hcp Ho; PBE+D3 (remark: 4f moments left out); spin magnetic moment of Ho 0.00 μB; vs expt.: ordered moment 9.5 μB (hexagonal, for Ho, neutron diffraction)